Relaxed structures from a DFT study of the reaction O-H* + B(OMe)3 → O-B(OMe)2* + MeOH (first ligand exchange) on α-cristobalite SiO2(101) with 4.9 single silanols per nm²

They can include metastable forms, forms that only their symmetry keeps from distorting, and reference structures, such as a clean host or a free molecule. Many lattices were held, and may come from another functional. Learned potentials proposed many of the starting structures, and made any amorphous part.

A slab (1 B, 2 C, 21 H, 66 O and 32 Si atoms), relaxed in r2SCAN+rVV10 with the first 40 atoms held:
122
Lattice="12.8567 0 0 -2.0524 12.6918 0 0 0 25" pbc="T T F"
H 7.08 2.814 6
H 3.353 5.987 6
H -0.375 9.16 6
H 8.755 12.333 6
H 1.73 0.184 6.474
H 10.859 3.357 6.474
H 7.132 6.53 6.474
H 3.405 9.703 6.474
O 5.86 1.102 7.332
O 2.133 4.275 7.332
O 11.262 7.448 7.332
O 7.535 10.621 7.332
Si 6.589 2.542 7.355
Si 2.862 5.715 7.355
Si -0.866 8.888 7.355
Si 8.264 12.061 7.355
Si 2.254 0.295 7.843
O 9.267 0.518 7.774
Si 11.383 3.467 7.843
O 5.539 3.691 7.774
Si 7.656 6.64 7.843
O 1.812 6.864 7.774
Si 3.929 9.813 7.843
O 10.941 10.037 7.774
O 0 2.816 7.898
O 9.129 5.989 7.898
O 5.402 9.162 7.898
O 1.675 12.335 7.898
Si 5.232 0.017 8.345
O 2.383 1.84 8.29
Si 1.505 3.19 8.345
O 11.512 5.013 8.29
Si 10.634 6.363 8.345
O 7.785 8.186 8.29
Si 6.907 9.536 8.345
O 4.058 11.358 8.29
O 7.806 2.577 8.414
O 4.078 5.75 8.414
O 0.351 8.923 8.414
O 9.481 12.096 8.414
Si 9.108 1.72 8.854
O 10.409 2.678 8.864
Si 5.378 4.892 8.855
O 6.681 5.848 8.865
Si 1.651 8.065 8.853
O 2.954 9.022 8.867
Si 10.776 11.238 8.851
O -0.772 12.187 8.868
O 5.233 0.633 9.84
O 1.531 3.843 9.816
O 10.669 7.011 9.82
O 6.934 10.179 9.822
O 10.533 10.664 10.341
O 8.937 1.155 10.358
O 5.188 4.325 10.357
O 1.462 7.486 10.351
O 0.12 2.145 11.23
O 9.198 5.34 11.209
O 5.45 8.527 11.223
Si 4.594 0.421 11.307
Si 0.87 3.583 11.258
Si 9.986 6.756 11.252
Si 6.253 9.937 11.259
O 1.731 11.708 11.324
O 3.598 1.646 11.646
O -0.174 4.774 11.587
O 8.962 7.959 11.581
O 5.25 11.153 11.592
Si 9.414 1.375 11.893
Si 5.662 4.544 11.893
Si 1.921 7.696 11.89
Si 11.033 10.848 11.869
O -0.356 10.198 12.031
O 7.137 3.938 12.14
O 10.89 0.778 12.152
O 3.398 7.103 12.156
O 9.519 2.943 12.274
O 5.784 6.116 12.258
O 2.026 9.263 12.276
O -1.673 12.406 12.268
O 5.775 0.43 12.413
Si 12.447 1.12 12.381
O 2.032 3.643 12.376
Si 8.683 4.318 12.366
O 11.138 6.766 12.39
Si 4.946 7.489 12.369
O 7.409 9.936 12.392
Si 1.159 10.621 12.379
Si -0.399 5.894 12.736
Si 8.726 9.066 12.741
O 8.361 0.591 12.833
Si 3.341 2.777 12.785
O 0.869 6.899 12.831
O 9.997 10.065 12.838
Si 5.052 12.265 12.76
O 4.618 3.775 12.856
O -0.147 1.815 13.832
O 8.913 5.038 13.815
O 5.176 8.191 13.827
O 1.238 11.239 13.862
H 0.777 1.807 14.136
O 8.377 8.316 14.146
O 2.943 2.12 14.205
H 9.818 4.987 14.158
O -0.741 5.167 14.155
H 8.689 7.407 14.246
H 6.089 8.171 14.155
O 4.825 11.544 14.194
H -0.39 4.278 14.289
H 4.978 10.594 14.255
H 3.459 1.366 14.579
H 2.88 8.681 14.929
B 1.96 11.453 15.004
H 1.124 8.958 15.093
O 4.24 0.073 15.333
C 2.098 9.095 15.571
O 2.36 10.471 15.842
H 5.962 0.941 16.046
C 5.077 0.437 16.438
H 2.106 8.569 16.526
H 3.327 12.245 16.997
H 4.519 1.118 17.082

A slab (1 B, 2 C, 21 H, 66 O and 32 Si atoms), relaxed in r2SCAN+rVV10 with the first 40 atoms held:
122
Lattice="12.8567 0 0 -2.0524 12.6918 0 0 0 25" pbc="T T F"
H 7.08 2.814 6
H 3.353 5.987 6
H -0.375 9.16 6
H 8.755 12.333 6
H 1.73 0.184 6.474
H 10.859 3.357 6.474
H 7.132 6.53 6.474
H 3.405 9.703 6.474
O 5.86 1.102 7.332
O 2.133 4.275 7.332
O 11.262 7.448 7.332
O 7.535 10.621 7.332
Si 6.589 2.542 7.355
Si 2.862 5.715 7.355
Si -0.866 8.888 7.355
Si 8.264 12.061 7.355
Si 2.254 0.295 7.843
O 9.267 0.518 7.774
Si 11.383 3.467 7.843
O 5.539 3.691 7.774
Si 7.656 6.64 7.843
O 1.812 6.864 7.774
Si 3.929 9.813 7.843
O 10.941 10.037 7.774
O 0 2.816 7.898
O 9.129 5.989 7.898
O 5.402 9.162 7.898
O 1.675 12.335 7.898
Si 5.232 0.017 8.345
O 2.383 1.84 8.29
Si 1.505 3.19 8.345
O 11.512 5.013 8.29
Si 10.634 6.363 8.345
O 7.785 8.186 8.29
Si 6.907 9.536 8.345
O 4.058 11.358 8.29
O 7.806 2.577 8.414
O 4.078 5.75 8.414
O 0.351 8.923 8.414
O 9.481 12.096 8.414
Si 9.109 1.723 8.847
O 10.409 2.679 8.864
Si 5.377 4.891 8.854
O 6.68 5.847 8.866
Si 1.65 8.066 8.856
O 2.955 9.018 8.866
Si 10.777 11.238 8.852
O -0.773 12.189 8.867
O 5.276 0.635 9.835
O 1.535 3.83 9.824
O 10.674 7.009 9.819
O 6.9 10.163 9.837
O 8.935 1.154 10.347
O 5.182 4.301 10.346
O 10.533 10.671 10.344
O 1.446 7.506 10.36
O 0.096 2.14 11.226
O 9.17 5.353 11.193
Si 9.981 6.755 11.245
O 1.743 11.652 11.217
Si 4.592 0.369 11.269
Si 0.869 3.564 11.264
O 5.459 8.513 11.285
Si 6.253 9.926 11.296
O 3.571 1.584 11.58
O -0.16 4.763 11.601
O 8.969 7.968 11.57
O 5.256 11.142 11.67
Si 9.41 1.396 11.876
Si 5.65 4.503 11.885
Si 1.908 7.698 11.902
Si 11.041 10.853 11.871
O -0.346 10.22 12.029
O 7.132 3.91 12.127
O 3.378 7.077 12.133
O 10.869 0.768 12.151
O 9.539 2.965 12.243
Si 8.672 4.322 12.347
O 5.754 6.069 12.258
O 2.016 9.254 12.324
O -1.681 12.413 12.277
O 5.727 0.381 12.425
Si 12.425 1.117 12.377
O 2.029 3.578 12.392
O 11.126 6.744 12.388
Si 4.923 7.448 12.393
O 7.426 9.932 12.411
Si 1.177 10.638 12.361
Si 3.344 2.694 12.739
Si -0.405 5.886 12.744
Si 8.746 9.061 12.746
O 8.331 0.653 12.814
O 4.613 3.696 12.832
O 0.857 6.893 12.838
O 10.01 10.067 12.843
Si 5.05 12.3 12.787
O -0.188 1.819 13.831
O 8.897 5.04 13.799
O 1.312 11.381 13.796
O 5.103 8.077 13.88
O 3 1.938 14.141
H 9.801 4.986 14.146
O 8.438 8.292 14.149
H 3.28 1.014 14.212
H 0.725 1.781 14.157
O -0.753 5.155 14.159
H 8.693 7.361 14.201
H 6.002 8.156 14.226
H -0.419 4.258 14.283
O 4.967 11.683 14.265
H 2.048 11.045 14.366
O 3.298 10.327 15.2
B 4.611 10.726 15.164
H 7.114 11.227 15.238
H 3.483 8.348 15.794
H 1.843 9.052 15.845
C 2.899 9.235 16.042
H 7.476 9.741 16.149
O 5.481 10.21 16.062
C 6.846 10.629 16.112
H 7 11.223 17.017
H 3.044 9.494 17.092

A slab (1 B, 2 C, 21 H, 66 O and 32 Si atoms), relaxed in r2SCAN+rVV10 with the first 40 atoms held:
122
Lattice="12.8567 0 0 -2.0524 12.6918 0 0 0 25" pbc="T T F"
H 7.08 2.814 6
H 3.353 5.987 6
H -0.375 9.16 6
H 8.755 12.333 6
H 1.73 0.184 6.474
H 10.859 3.357 6.474
H 7.132 6.53 6.474
H 3.405 9.703 6.474
O 5.86 1.102 7.332
O 2.133 4.275 7.332
O 11.262 7.448 7.332
O 7.535 10.621 7.332
Si 6.589 2.542 7.355
Si 2.862 5.715 7.355
Si -0.866 8.888 7.355
Si 8.264 12.061 7.355
Si 2.254 0.294 7.843
O 9.266 0.518 7.774
Si 11.383 3.467 7.843
O 5.539 3.691 7.774
Si 7.656 6.64 7.843
O 1.812 6.864 7.774
Si 3.929 9.813 7.843
O 10.942 10.037 7.774
O 0 2.816 7.898
O 9.129 5.989 7.898
O 5.402 9.162 7.898
O 1.675 12.335 7.898
Si 5.232 0.017 8.345
O 2.383 1.84 8.29
Si 1.505 3.19 8.345
O 11.512 5.013 8.29
Si 10.634 6.363 8.345
O 7.785 8.186 8.29
Si 6.907 9.536 8.345
O 4.058 11.358 8.29
O 7.806 2.577 8.414
O 4.078 5.75 8.414
O 0.351 8.923 8.414
O 9.48 12.096 8.414
Si 9.109 1.72 8.855
O 10.409 2.678 8.865
Si 5.378 4.892 8.855
O 6.681 5.848 8.866
Si 1.651 8.065 8.853
O 2.954 9.022 8.867
Si 10.776 11.238 8.85
O -0.772 12.188 8.869
O 5.233 0.636 9.838
O 1.529 3.843 9.816
O 10.666 7.01 9.821
O 6.934 10.18 9.822
O 10.533 10.661 10.339
O 8.94 1.151 10.358
O 5.189 4.325 10.358
O 1.464 7.488 10.352
O 0.113 2.151 11.237
O 9.196 5.343 11.215
O 5.453 8.528 11.226
Si 4.592 0.424 11.305
Si 0.868 3.586 11.259
Si 9.984 6.758 11.254
Si 6.253 9.939 11.259
O 1.732 11.708 11.318
O 3.594 1.646 11.646
O -0.173 4.781 11.588
O 8.961 7.963 11.583
O 5.248 11.155 11.592
Si 9.415 1.372 11.894
Si 5.663 4.544 11.894
Si 1.924 7.699 11.891
Si 11.036 10.848 11.865
O -0.355 10.197 12.028
O 7.136 3.937 12.143
O 10.89 0.775 12.16
O 3.399 7.104 12.158
O 9.518 2.94 12.268
O 5.784 6.115 12.259
O 2.03 9.265 12.276
O -1.669 12.407 12.259
O 5.772 0.433 12.41
Si 12.449 1.119 12.384
O 2.031 3.646 12.376
Si 8.683 4.316 12.368
O 11.137 6.771 12.391
Si 4.948 7.49 12.37
O 7.409 9.943 12.392
Si 1.161 10.622 12.374
Si -0.399 5.902 12.737
Si 8.726 9.073 12.741
O 8.36 0.588 12.833
Si 3.339 2.778 12.785
O 0.871 6.904 12.832
O 9.999 10.068 12.837
Si 5.048 12.267 12.758
O 4.617 3.775 12.856
O -0.139 1.801 13.839
O 8.917 5.026 13.821
O 5.179 8.189 13.83
O 1.239 11.245 13.854
H 0.787 1.801 14.134
O 8.375 8.329 14.148
O 2.939 2.124 14.205
H 9.824 4.974 14.16
O -0.744 5.179 14.157
H 6.092 8.165 14.158
O 4.808 11.542 14.19
H -0.362 4.307 14.315
H 8.707 7.429 14.266
H 4.995 10.598 14.255
H 3.45 1.369 14.587
H 2.885 8.698 14.972
B 1.929 11.458 15.013
H 1.123 8.955 15.085
O 4.198 0.077 15.359
C 2.081 9.104 15.591
O 2.319 10.484 15.865
H 5.989 0.02 16.4
C 4.968 0.381 16.53
H 2.067 8.581 16.547
H 4.966 1.465 16.64
H 2.471 12.607 17.411

A slab (1 B, 2 C, 21 H, 66 O and 32 Si atoms), relaxed in r2SCAN+rVV10 with the first 40 atoms held:
122
Lattice="12.8567 0 0 -2.0524 12.6918 0 0 0 25" pbc="T T F"
H 7.08 2.814 6
H 3.353 5.987 6
H -0.375 9.16 6
H 8.755 12.333 6
H 1.73 0.184 6.474
H 10.859 3.357 6.474
H 7.132 6.53 6.474
H 3.405 9.703 6.474
O 5.86 1.102 7.332
O 2.133 4.275 7.332
O 11.262 7.448 7.332
O 7.535 10.621 7.332
Si 6.589 2.542 7.355
Si 2.862 5.715 7.355
Si -0.866 8.888 7.355
Si 8.264 12.061 7.355
Si 2.254 0.294 7.843
O 9.266 0.518 7.774
Si 11.383 3.467 7.843
O 5.539 3.691 7.774
Si 7.656 6.64 7.843
O 1.812 6.864 7.774
Si 3.929 9.813 7.843
O 10.942 10.037 7.774
O 0 2.816 7.898
O 9.129 5.989 7.898
O 5.402 9.162 7.898
O 1.675 12.335 7.898
Si 5.232 0.017 8.345
O 2.383 1.84 8.29
Si 1.505 3.19 8.345
O 11.512 5.013 8.29
Si 10.634 6.363 8.345
O 7.785 8.186 8.29
Si 6.907 9.536 8.345
O 4.058 11.358 8.29
O 7.806 2.577 8.414
O 4.078 5.75 8.414
O 0.351 8.923 8.414
O 9.48 12.096 8.414
Si 9.109 1.723 8.847
O 10.41 2.679 8.865
Si 5.377 4.891 8.855
O 6.68 5.848 8.866
Si 1.649 8.066 8.856
O 2.956 9.017 8.867
Si 10.777 11.238 8.852
O -0.773 12.19 8.868
O 5.276 0.635 9.834
O 1.534 3.832 9.823
O 10.675 7.01 9.819
O 6.902 10.161 9.838
O 8.935 1.154 10.347
O 5.184 4.304 10.349
O 10.538 10.671 10.345
O 1.44 7.507 10.359
O 0.095 2.144 11.228
O 9.171 5.355 11.195
Si 9.981 6.757 11.245
O 1.745 11.652 11.22
Si 4.592 0.371 11.269
Si 0.87 3.568 11.263
O 5.46 8.512 11.289
Si 6.255 9.925 11.297
O 3.571 1.586 11.58
O -0.159 4.766 11.601
O 8.97 7.971 11.57
O 5.258 11.143 11.668
Si 9.412 1.396 11.875
Si 5.651 4.505 11.888
Si 1.907 7.698 11.9
Si 11.044 10.856 11.872
O -0.343 10.222 12.036
O 7.134 3.914 12.132
O 3.376 7.072 12.123
O 10.871 0.769 12.151
O 9.54 2.965 12.241
Si 8.675 4.323 12.349
O 5.752 6.071 12.265
O 2.02 9.254 12.322
O -1.678 12.416 12.275
O 5.73 0.384 12.423
Si 12.427 1.119 12.378
O 2.031 3.583 12.39
O 11.127 6.747 12.388
Si 4.918 7.448 12.393
O 7.427 9.931 12.414
Si 1.182 10.638 12.364
Si 3.342 2.696 12.738
Si -0.404 5.889 12.744
Si 8.75 9.062 12.747
O 8.334 0.653 12.814
O 4.614 3.695 12.833
O 0.857 6.896 12.84
O 10.011 10.071 12.842
Si 5.052 12.301 12.784
O -0.188 1.818 13.834
O 8.905 5.038 13.801
O 1.322 11.379 13.8
O 5.077 8.078 13.882
O 2.989 1.938 14.138
H 9.812 4.988 14.142
H 3.27 1.014 14.211
H 0.724 1.78 14.161
O -0.755 5.16 14.159
H 8.7 7.362 14.202
H 5.97 8.163 14.241
O 8.449 8.294 14.152
H -0.41 4.268 14.292
O 4.967 11.682 14.26
H 2.056 11.044 14.372
O 3.305 10.344 15.231
B 4.621 10.728 15.166
H 7.151 11.135 15.15
H 3.434 8.356 15.813
H 1.837 9.14 15.976
O 5.505 10.203 16.045
C 2.912 9.27 16.099
C 6.868 10.634 16.079
H 7.497 9.755 16.222
H 7.004 11.322 16.916
H 3.141 9.518 17.137
